{"compound": "K4Na4SOSe2", "space_group": "I4mm", "method": "LAK", "remark": "doubtful: the cell and its end members may not have kept one structure", "mixing energy relative to K2Na2SSe and K2Na2OSe in the P4mm structure [meV per atom]": 0.849}